DFT results

| formula | system | functional | remark | reactive adsorption energy E_ads vs. gas-phase adsorbate (more negative = stronger binding) [eV] |
|---|---|---|---|---|
| Co(CO)3(NO) adsorbed on Ir(111), with a quarter layer of O in fcc hollows (2×2) | coverage 0.98 per nm², reacted: split into CoC2NO3 (on Ir) and CO (on Ir and O), 1 Co-C bond opened and 1 Co-O bond formed | r2SCAN+rVV10 | not checked against measurements; other products may be lower | -3.16 |
| ClF₃ on the α-cristobalite SiO₂(101) facet with 4.9 Si–CH₃ moieties per nm² | coverage 0.61 per nm², reacted: split into FCl (unbound), CH3F (with CH3 from the surface, unbound) and F (on Si), 2 Cl-F bonds opened | r2SCAN+rVV10 | not checked against measurements; other products may be lower | -4.85 |
| CF₂ on Ge(100)-(2×1) with each dimer atom capped by a single Cl | coverage 0.78 per nm², reacted: its C on 2 Ge, inserted into a surface bond, and in the surface 1 Ge-Ge bond opened | RPBE-D3//r2SCAN+rVV10 | not checked against measurements; other products may be lower | -1.43 |
| H₂O₂ on an otherwise clean Rh(111) surface | coverage 1.01 per nm², reacted: split into O (on Rh) and OH2 (on Rh), 1 O-O and 1 O-H bonds opened and 1 O-H bond formed | rev-vdW-DF2 | the same calculation in r2SCAN+rVV10 missed its lab check; other products may be lower | -3.64 |